Calculated properties

Crystal	Symmetry	Case	Method	Result
Li4AgI5	R3m	-	vdW-DF-C09	wavenumber of the lowest-lying optical phonon at the Brillouin zone centre (negative if imaginary) 14.10 cm-1
InGa2AlSb4	P3m1	-	DFT (LDA)	wavenumber of the lowest-lying optical phonon at the Brillouin zone centre (negative if imaginary) 31.45 cm-1
Ti4IrAu	P4/mmm	-	hybrid DFT (HSE06)	wavenumber of the lowest-lying optical phonon at the Brillouin zone centre (negative if imaginary) 74.66 cm-1
Al5B2P2As5	R3m	-	PET-MAD-S 1.6 (machine-learned potential)	wavenumber of the lowest-lying optical phonon at the Brillouin zone centre (negative if imaginary) 46.09 cm-1
Cd2Zn2Se3Te	Pm	-	Stillinger-Weber (force field)	wavenumber of the lowest-lying optical phonon at the Brillouin zone centre (negative if imaginary) 70.63 cm-1
PbCd2S3	Imm2	[001] axis strained uniaxially by +3%	DFT-PBEsol	wavenumber of the lowest-lying optical phonon at the Brillouin zone centre (negative if imaginary) 24.99 cm-1; mean electronic dielectric constant ε_∞ 6.585; directionally averaged long-wavelength refractive index 2.566
BaPtWO6	P312	-	DFT-PBEsol	wavenumber of the lowest-lying optical phonon at the Brillouin zone centre (negative if imaginary) 80.53 cm-1; mean electronic dielectric constant ε_∞ 5.172; directionally averaged long-wavelength refractive index 2.274; refractive index difference n_e − n_o -0.557
InAl2NAs2	I-4m2	biaxially strained by +1% in the (001) plane	DFT (r2SCAN)	wavenumber of the lowest-lying optical phonon at the Brillouin zone centre (negative if imaginary) 64.07 cm-1